crystal	system	method	remark	lowest-energy charge state throughout the gap of In2O3 (bixbyite) [e]
interstitial H near the interface of amorphous Al2O3 on bixbyite In2O3(001)	0.6 Å into the amorphous Al2O3 from interface 2, bonded to 1 O at charge +1, bonded to 2 Al at charge -1	HISS	one site in one model; shallow levels aren't counted	1